Simulation summary

Task: estimate the PBEsol on r2SCAN geometries result for Cd on C's site in HfC (Fm-3m) (remark: not checked against measurements).
Answer: heat of solution of cadmium (references: bulk Cd, diamond-phase carbon) 5.75 eV

Q: What does ωB97M-V//ωB97X-D3(BJ) give for the gas-phase ligand exchange Ti(N(CH3)2)2Cl2 + Al(CH3)3 → Ti(N(CH3)2)(CH3)Cl2 + Al(N(CH3)2)(CH3)2 (remark: not checked against measurements)?
A: The molar reaction enthalpy Δ_rH at T = 298 K is 22.6 kJ mol⁻¹, the Gibbs free energy change for the reaction at 100 °C and 1 bar is 21.8 kJ mol⁻¹, the Gibbs free energy change for the reaction at 200 °C and 1 bar is 20.8 kJ mol⁻¹, the Gibbs free energy change for the reaction at 300 °C and 1 bar is 19.7 kJ mol⁻¹ and the Gibbs free energy change for the reaction at 400 °C and 1 bar is 18.5 kJ mol⁻¹.

Q: What does HSE06 give for the point defect Zn_Mg in MgO (charge +1, spin 1/2, about D2h symmetry, nucleus: Mg with 6 O at 2.07 to 2.13 Å, 2.13 Å from the atom with the most spin, mean of 4 alike) (remark: the sign means little, as η is near 1)?
A: The ²⁵Mg quadrupolar coupling constant C_Q is 1.09 MHz and the asymmetry parameter η is 0.92.

Q: What does transition-state theory on RPBE with r2SCAN+rVV10's prefactor give for a single Zn atom adsorbed on Ag(100) (remark: the same calculation in r2SCAN+rVV10 missed its lab check on barriers)?
A: The hopping rate per path in the easiest direction at 25 °C is 9e+08 s⁻¹, the hopping rate per path in the easiest direction at 100 °C is 5e+09 s⁻¹, the hopping rate per path in the easiest direction at 250 °C is 3.5e+10 s⁻¹ and the hopping rate per path in the easiest direction at 400 °C is 1e+11 s⁻¹.

Q: What does PBEsol give for the band of the Si-H stretch of SiH bonded to three Si (one mode per cell) at the reacting site after the step GeH3CH3(g) → GeH2CH3* + H* (at the two atoms of one dimer (bare Si and bare Si)) on clean 2×1-reconstructed Si(001) surface (simulation cell of 2.4 nm²) (remark: the product may have lower forms)?
A: The mean bond length ⟨r⟩ of the stretching bonds is 1.508 Å.

Q: What does PBEsol ΔSCF on r2SCAN+rVV10 geometries give for an N atom (in a molecule with no bond to the surface; bonded to 2 C and Mo; one of 4 alike) of intact adsorbed Mo(NMe2)4 on α-cristobalite SiO2(101) surface with 4.9 single silanol groups per nm² (adsorbed at an areal density of 0.61/nm²) (remark: its lab check passed, but had no case like this)?
A: The N 1s BE (vs. E_vac of the adsorbate-free surface, one-point calibration to experiment) is 403.31 eV.

Q: What does TASK give for an N-vacancy–2H complex near the interface of a Si3N4 overlayer on the polar Al0.25Ga0.75N faces (amorphous Si3N4 on Al0.25Ga0.75N(0001) (metal polarity), interface 1, 1.2 Å into the Si3N4) (remark: one site in one model; a metastable level in HSE06; the defect moves or rebonds away from this site; the same calculation in HSE06 missed its lab check)?
A: The ε(+3/+2) − E_VBM, Al0.25Ga0.75N is 1.73 eV.

Task: estimate the r2SCAN result for oxygen vacancy near the Al2O3/Al0.25Ga0.75N(0001) interface (1.1 Å into the amorphous Al2O3 from interface 1, the Ga face, (0001), of Al0.25Ga0.75N against Al2O3, total charge 0, reaction: the O vacancy + H2 → 2 H on its cations) (remark: one path at one site in one model; the start was held apart, and is no minimum; not checked against measurements).
Answer: total-energy change from initial to final state -2.17 eV

Q: What does HISS give for the (Sn_Ga + V_In) complex in InGaZnO4 (P2/m) (ordered cation arrangement, at the In site with 6 O nearest neighbours, mean distance 2.19 Å, net magnetization 2 μB in charge state +2 and 1 μB in charge state +1) (remark: the same atoms are lower as another defect; such barriers missed their lab check, and real ones can be far lower)?
A: The classical electron-capture energy barrier from the crossing of the configuration-coordinate curves, initial charge +2 is 0.40 eV, the Marcus barrier height for electron trapping at the defect with charge +2 is 0.45 eV, the classical barrier to hole trapping by the defect in charge state +1, from configuration-coordinate curves is 0.00 eV and the E_b (Marcus), hole capture, q = +1 is 0.00 eV.

Task: estimate the HISS result for Re on Ti's site in tetragonal SrTiO3 (I4/mcm) (net spin 1 μB at charge +2 and 2 μB at charge +1) (remark: depends on the cell's size; may include a distortion of the host itself; such values missed their lab check).
Answer: photoluminescence linewidth at 0 K for recombination of a valence-band hole with the defect in charge state +1 0.61 eV

Task: estimate the rev-vdW-DF2//r2SCAN+rVV10 result for the reaction Hf(NMe2)4 → Hf(NMe2)3* + NMe2* (dissociative adsorption) on m-HfO2(-111) (clean) (surface supercell of 1.31 nm²) (remark: r2SCAN+rVV10 missed its lab check on barriers; a higher saddle may lie on the way; other bonds change too; the saddle covers only a later part of the step; the saddle covers only part of the step).
Answer: reverse activation barrier E_a(rev) 0.34 eV

Q: What does r2SCAN give for the (Al_La + V_O) complex in hexagonal La2O3 (P-3m1) (charge -1, at a 4-fold site of O, C1 but nearly Cs symmetry, local vibrational mode: the 2nd highest of 2, mainly a stretch of O-Al) (remark: its lab check passed, but had no case like this; may lie within the host's longitudinal optical band)?
A: The Δω_harm (¹⁶O → ¹⁸O at an O site 1.85 Å from the defect Al) is -13.5 cm⁻¹.

Task: estimate the G0W0@ωB97X-D3(BJ)//ωB97X-D3(BJ) result for gaseous GeH2(NH3) (name: amminedihydridogermanium) (remark: not checked against measurements).
Answer: ionization energy of occupied level 6, counted from the highest, degenerate levels grouped 29.6 eV

Q: What does PBEsol give for a single Ta adatom on W(110)-(2×1)-O with 0.5 ML of O in threefold hollow sites (including reactions with the surface) (remark: the same calculation in r2SCAN+rVV10 missed its lab check; it reacts with the surface, and a lower structure may well be missing)?
A: The adatom adsorption energy vs. free atom, sign chosen so that positive means bound is 7.65 eV.

Q: What does binary-encounter-Bethe (BEB) theory on Hartree-Fock orbitals with an ωB97M-V threshold give for gaseous GaMePh (name: methyl(phenyl)gallium) (remark: this method missed its lab check)?
A: The maximum total electron-impact ionization cross section is 18.7 Å².

Task: estimate the HSE06 result for a Si dangling bond backed by two O and one Ge near the interface of SiO2 on the (001) face of Ge (depth in a-SiO2 = 1.1 Å, relative to interface 2) (remark: one site in one model).
Answer: total spin magnetic moment (q = -1) 0.00 μ_B, shortest bond distance from the Si atom, to a neighbouring O, charge state -1 1.662 Å and IAO charge on the silicon atom (q = -1) 0.76 e

Q: What does binary-encounter-Bethe (BEB) theory on G0W0 levels//ωB97X-D3(BJ) give for gaseous MgCp(NHMe) (name: (cyclopentadienyl)(methylamido)magnesium) (remark: not checked against measurements)?
A: The total ionisation cross section σ_ion for 50 eV electrons is 20.0 Å², the total ionisation cross section σ_ion for 70 eV electrons is 20.8 Å², the total ionisation cross section σ_ion for 100 eV electrons is 19.9 Å², the total ionisation cross section σ_ion for 200 eV electrons is 15.5 Å², the total ionisation cross section σ_ion for 500 eV electrons is 8.96 Å² and the total ionisation cross section σ_ion for 1000 eV electrons is 5.39 Å².

Task: estimate the optB88-vdW//rev-vdW-DF2 result for HCOOH* → CHOH* + O* on ethylbenzene-precovered Ru(10-15) (1.8 molecules/nm²) (1.69 nm² cell, PhEt: ethylbenzene) (remark: not checked against measurements; an adsorbed state may be short-lived).
Answer: reaction energy with each species adsorbed separately -0.69 eV

Task: estimate the LAK on r2SCAN geometries result for rutile GeO2 (P42/mnm) with F on 2.08% of the O sites (1.5×10²¹ cm⁻³) (periodic array of neutral dopants, at the undoped r2SCAN lattice, no spin-orbit coupling) (remark: the same calculation in HSE06 missed its lab check).
Answer: theoretical change in the gap between the host-like VBM and CBM on doping -0.067 eV

Q: What does r2SCAN give for InAlP2 (P-4m2) with Te on 1.56% of the P sites (3.4×10²⁰ cm⁻³) (ordered alloy, periodic array of neutral dopants, at the undoped r2SCAN lattice, no spin-orbit coupling) (remark: the same calculation in HSE06 missed its lab check)?
A: The theoretical ΔE_g (undoped host, same electron density, jellium background) is -0.005 eV.

Task: estimate the harmonic transition-state theory on r2SCAN+rVV10//rev-vdW-DF2 result for the reaction Si3H8* → SiH3SiH2* + SiH3* on Ni/Si-terminated NiSi(111) precovered with 8.6 CO per nm² (A = 1.16 nm²) (remark: the same calculation in rev-vdW-DF2 missed its lab check on clean surfaces' barriers; the barrier may be too high, as the path starts above the reactants' lowest state; the surface itself rearranges; the layer rearranges into a higher form than its reference, and a lower one may exist).
Answer: log10(reaction probability per collision from the gas) at 300 °C, site blocking by the layer ignored -32.9

Q: What does dielectric-dependent range-separated hybrid r2SCAN give for O on B's site beside O on N's site in free-standing monolayer h-BN (remark: the same atoms are lower as another defect; such values missed their lab check)?
A: The donor level (1+/0) above E_v is 1.06 eV, the (+1/0) transition level referenced to vacuum is -6.78 eV, the acceptor level (0/1-) above E_v is 5.96 eV and the (0/-1) transition level referenced to vacuum is -1.88 eV.

Q: What does LAK on r2SCAN geometries give for an O atom (neighbours In at 2.02 Å (which has 4 O), In at 2.17 Å (6 O), In at 2.18 Å (6 O); 3.15 Å from the defect) at an O vacancy with one H 2.3 Å away (charge 0; as H on metal; the missing O was bonded to 3 In and 1 Zn; the metals nearest to the vacant site are In at 1.9 Å, In at 2.0 Å, In at 2.7 Å, Zn at 2.7 Å and In at 3.4 Å) in amorphous In-Ga-Zn oxide (In:Ga:Zn = 5:1:3) (remark: a learned potential made the glass; the structure isn't a minimum in HSE06; this form is never the stable one in HSE06)?
A: The s-projected atomic spin population (PAW sphere) is 0.005 electrons and the p-electron spin moment of the atom within its PAW sphere is 0.066 electrons.

Q: What does HSE06 give for the point defect B_i in Ga7AlAs8 (F-43m) (atomically ordered alloy) (remark: a lower state may be missing; a further charge may be stable; this method missed its lab check)?
A: The maximum stable charge state is 1 e and the minimum stable charge q_min is -1 e.

Q: What does r2SCAN+rVV10//rev-vdW-DF2 give for the reaction Ni(CH2CHCH2)(Cp)* → Ni(CH2CHCH2)* + (Cp)* on Ni-terminated δ-Ni2Si(100) (axes b < a < c) precovered with 4.8 I per nm² (A = 1.05 nm²) (remark: the same calculation in rev-vdW-DF2 missed its lab check on clean surfaces' barriers; the layer rearranges into a higher form than its reference, and a lower one may exist; it binds differently on the clean surface)?
A: The transition-state destabilization relative to the clean surface, both energies referenced to the gas (positive = less stable) is 3.32 eV.

Q: What does r2SCAN with semicore states give for an O atom (bonded to 2 In and 2 Ga at 1.93 to 2.39 Å) in amorphous indium gallium oxide with an atomic In:Ga ratio of 1:1 (quenched, defect-free, sample ID 6) (remark: such values missed their lab check; a learned potential made the glass)?
A: The electric quadrupole coupling constant C_Q of the O-17 nucleus is -2.93 MHz.

Q: What does r2SCAN+rVV10 give for the etch step *PH2 + *PH → *P + PH3(g) (PH3 forming from PH2 and a neighbouring PH; once the site has reacted with 3 HBr) on clean InP(110) surface (cell area 1.47 nm²) (remark: not checked against measurements; a better way to the gas may need less; other bonds change too; the reference surface relaxed to a lower form)?
A: The ΔE_des of the gaseous product is 1.12 eV.

Q: What does rev-vdW-DF2 give for the reaction HCOOH* → COOH* + H* on Ir(111) precovered with 3.9 CO per nm² (1.03 nm² cell)?
A: The C-H separation at the saddle point for the dissociating bond is 1.19 Å, the imaginary frequency of the transition state (magnitude, rigid slab) is 249 cm⁻¹, the net Bader charge of the adsorbate at the transition state is -0.11 e and the zero-point vibrational energy correction to the forward reaction barrier is -0.08 eV.

Q: What does LAK on r2SCAN geometries give for an O atom (bonded to 2 In and 2 Zn; 2.08 Å from the defect) at an O vacancy holding two H (charge +2; as one H on metal and a hydroxyl; the missing O was bonded to 2 In and 2 Zn; nearest metals In at 2.1 Å, Zn at 2.1 Å, Zn at 2.4 Å, In at 2.8 Å and Zn at 3.0 Å) in amorphous indium zinc oxide with an atomic In:Zn ratio of 1:2 (remark: such values missed their lab check; a learned potential made the glass)?
A: The electric quadrupole coupling constant C_Q of the O-17 nucleus is 3.02 MHz.

Task: estimate the r2SCAN result for interstitial O near the a-SiO2/a-InGaZnO4 interface (d = 5.1 Å from interface 1 into the a-InGaZnO4, bonded to 1 O (charge +2), bonded to 1 Ga, 1 In and 1 Zn (charge 0)) (remark: one site in one model; a metastable level in HSE06; the glass itself may hold the carrier; includes a wider rearrangement of the stack; not converged with the cell's size; its depth differs with its charge; the same calculation in HSE06 missed its lab check).
Answer: +2/+1 trap level above the valence band edge of amorphous InGaZnO4 0.93 eV

Task: estimate the r2SCAN result for the point defect Ta_Al in InAlP2 (P-4m2) (remark: the spin is unsure).
Answer: no. of unpaired electrons for defect charge +2 0.0, no. of unpaired electrons for defect charge +1 1, no. of unpaired electrons for defect charge 0 2, local magnetic moment on the Ta atom in charge state +1, within its PAW sphere 0.61 μ_B and local magnetic moment on the Ta atom in charge state 0, within its PAW sphere 1.11 μ_B

Q: What does G0W0@ωB97X-D3(BJ)//ωB97X-D3(BJ) give for gaseous BH3(NH3) (name: amminetrihydridoboron)?
A: The ionization energy of occupied level 1, counted from the highest, degenerate levels grouped is 10.9 eV, the ionization energy of occupied level 2, counted from the highest, degenerate levels grouped is 13.1 eV, the ionization energy of occupied level 3, counted from the highest, degenerate levels grouped is 17.7 eV and the ionization energy of occupied level 4, counted from the highest, degenerate levels grouped is 18.9 eV.